First-principles data

wet chemical oxidation of the Ge-Si bond in SiGe (cluster model GeH2(SiH3)-SiH3) by aqueous H2O2, 4 further explicit waters, etchant at 1 mol/L, multistep oxidation
functional: r2SCAN-D4/SMD//B3LYP-D4
remark: this method missed its lab check; no saddle was found, so a constrained structure stands in for it
Gibbs free energy of the first transition state (Si-O bond formation) relative to the separated reactants at 25 °C: 88.6 kJ mol⁻¹

amorphous ZrSiO4, one H2O molecule, at one cell's bottleneck, in a ring of 1 Zr, 6 Si and 7 O atoms, centred 1.88 Å from the nearest atom of the undisturbed glass, closest contact H to O 1.92 Å
functional: transition-state theory on r2SCAN+rVV10
remark: not checked against measurements; a learned potential made the glass; may hold only below about 10^-7 Pa; for the intact gas, which may also react with the glass; a lower path may be missing; uncertain by an order of magnitude or more; a real film may be far more permeable
log10 of that cell's dilute-gas permeability in mol/(m s Pa) at 25 °C: -25.7

indium gallium oxide (amorphous, 1 In per 2 Ga), O atom (bonded to 2 In and 2 Ga; 3.34 Å from the defect) at interstitial H (charge -1; as a hydroxyl; nearest metals Ga at 2.3 Å, In at 2.5 Å, In at 2.5 Å, In at 2.8 Å and Ga at 3.1 Å)
functional: DFT-r2SCAN
remark: not checked against measurements; a learned potential made the glass; metals trap two of the electrons, and in HSE06 such forms are almost never as stable as charge +1; includes a lasting rearrangement of the glass; without the cell's charged background, about 0.2 eV higher per unit of positive charge; with the core hole its sign may differ
initial-state ΔBE(O 1s) vs. the O mean in the defect-free film: 0.33 eV
initial-state O 1s core-level binding energy shift relative to the same atom in the defect-free structure: -0.04 eV

SiO2/Si0.5Ge0.5(001) system with the in-plane lattice parameter fixed to that of Si, O atom (bonded to 2 Si at 1.62 Å with an angle of 148°; 2.4 Å from the defect's centre; 5.5 Å into the amorphous SiO2 from the other interface) at an O vacancy (charge 0; 4.5 Å into the amorphous SiO2 from the interface) in a stack
functional: HSE06 ΔSCF
remark: atoms' shifts narrowly missed their lab check; one small model of the interface; the alloy is an ordered stand-in
oxygen 1s binding energy minus its average over the interior of the amorphous SiO2 lacking the defect: -0.20 eV

amorphous In-Ga-Zn-O (In:Ga:Zn = 1:1:2), O atom (bonded to 1 In, 1 Ga and 1 Zn; to 1 In, 1 Ga and 2 Zn without the defect; 3.46 Å from the defect) at an O vacancy (charge +2; the missing O was bonded to 1 In and 2 Ga; nearest metals Ga at 1.8 Å, In at 2.4 Å, Ga at 2.7 Å, Ga at 3.2 Å and In at 3.6 Å)
functional: LAK on r2SCAN geometries
remark: such values missed their lab check; a learned potential made the glass
nuclear quadrupole coupling constant C_Q of ¹⁷O: 4.99 MHz

Al2SbAs (space group P-4m2), K_Al center, an ordered alloy
functional: G0W0@r2SCAN + r2SCAN+rVV10 relaxation energies
remark: spin-orbit coupling matters here, and is left out; not converged with the cell's size; not checked against measurements
(2−/1−) thermodynamic transition level above the valence band edge: 1.05 eV

polar orthorhombic HfO2 (space group Pca2_1) with 12.5% of the cations replaced by Gd and 6.25% of the anions replaced by F, stress-free, one quasi-random Hf28Gd4O60F4 cell, uniform polarization reversal with oxygen crossing the cation planes, through Pbcm
functional: DFT-PBEsol
remark: not checked against measurements
ferroelectric switching barrier: 152.4 meV per formula unit
reaction energy of polarization switching, E_final − E_initial, without dopant rearrangement: 11.5 meV per formula unit
Ps along c (ΔP/2): 63.4 μC/cm2

cubic Sc2O3 (space group Ia-3), C_i center, in the lowest form on its migration path
functional: DFT-HSE06
remark: a rival form or path lies close; not checked against measurements
relaxation volume ΔV_rel of the -2 charge state, Fermi energy at the valence band edge: 11.8 Å³
relaxation volume in charge state -2 with the Fermi level at the conduction band minimum: 9.2 Å³

the gas-phase dissociative ionization e⁻ + Si(CH2SiMe3)Cl3 → SiCl3 + CH2SiMe3⁺ (rearranged) + 2 e⁻
functional: CCSD(T)//ωB97X-D3(BJ)
remark: not checked against measurements
reaction threshold energy from thermochemistry at 0 K: 10.62 eV

amorphous In-Ga-Zn-O (In:Ga:Zn = 3:2:1), hydroxyl's O at interstitial H (charge +1)
functional: HSE06 ΔSCF on r2SCAN geometries
remark: a learned potential made the glass; without the cell's charged background, about 0.2 eV higher per unit of positive charge; some sites include a lasting rearrangement of the glass
O 1s BE shift vs. the defect-free film's O mean (average of 32 sites): 1.43 eV
O 1s core-level binding energy shift relative to the O average in the defect-free film (minimum over 32 sites): 0.73 eV
XPS binding-energy shift of O 1s from the oxygen average in the defect-free film (highest value among 32 sites): 2.22 eV
relative O 1s binding energy (O mean in the defect-free film set to zero), mean across the 3 sites with 1 Ga + 1 Zn coordination: 1.67 eV
avg. ΔBE(O 1s) (4 sites bonded to 2 In, vs. mean O BE of the defect-free film): 1.11 eV
relative O 1s binding energy (O mean in the defect-free film set to zero), mean across the 8 sites with 2 In + 1 Ga coordination: 1.70 eV

a Si dangling bond (backed by three Si) with B in place of the Si near the interface of nitrided SiO2 on Si(001), 1.4 Å into the Si from interface 1
functional: DFT-HSE06
remark: one site in one model; this method missed its lab check
Fermi contact coupling of 11B at the atom carrying the most spin, charge state -1: 58.8 MHz

gallium zinc oxide (amorphous, 1 Ga per 5 Zn), Zn atom (bonded to 4 O; 3.70 Å from the defect) at interstitial H (charge -1; as H on metal; nearest metals Zn at 1.6 Å, Zn at 1.7 Å, Ga at 3.3 Å, Zn at 3.4 Å and Zn at 3.5 Å)
functional: DFT-r2SCAN
remark: not checked against measurements; a learned potential made the glass; usually not the lowest form at this charge; includes a lasting rearrangement of the glass; without the cell's charged background, about 0.2 eV higher per unit of positive charge; with the core hole its sign may differ
initial-state ΔBE(Zn 1s) vs. the Zn mean in the defect-free film: -0.29 eV
initial-state Zn 1s core-level binding energy shift relative to the same atom in the defect-free structure: 0.10 eV

RuSi (space group Pm-3m), Sn migration by the interstitial mechanism
functional: optB86b-vdW on r2SCAN geometries
remark: not checked against measurements
3D migration barrier: 2.78 eV
solution energy at the highest saddle point, relative to bulk Sn: 10.66 eV

amorphous In-Ga-Zn-O (In:Ga:Zn = 1:4:1), Ga atom (bonded to 4 O at 1.82 to 1.94 Å), defect-free, quenched sample 8
functional: LAK on r2SCAN geometries
remark: such values missed their lab check; a learned potential made the glass
⁷¹Ga quadrupolar coupling constant C_Q: 21.4 MHz

HfSiO4 (space group I41/amd), Ti on Hf's site, charge -1, spin 1/2, about D2d symmetry, nucleus: Si with 4 O at 1.61 to 1.63 Å, 2.97 Å from the atom with the most spin, mean of 2 alike
functional: DD-PBE0 on HSE06 geometries
site spin magnetisation (Voronoi-cell integration): 0.000 electrons

bare GaAs(110), etch step CH2F2(g) → CH2F (on 1 As) + F (on 1 Ga) (CH2F2 breaking its C-F bond), 1.35 nm² cell
functional: transition-state theory on r2SCAN+rVV10
remark: not checked against measurements
log10 of the rate of passage through the TS in s⁻¹ per free site from the gas-phase reactant at 1 Torr and 25 °C: -6.4
log10 of the rate of passage through the TS in s⁻¹ per free site from the gas-phase reactant at 1 Torr and 250 °C: -2.9
log10 of the rate of passage through the TS in s⁻¹ per free site from the gas-phase reactant at 1 Torr and 600 °C: -0.8
log10 k (k in s⁻¹, reaction from the adsorbed state, 25 °C): -1.7
log10 k (k in s⁻¹, reaction from the adsorbed state, 250 °C): 4.1
log10 k (k in s⁻¹, reaction from the adsorbed state, 600 °C): 7.2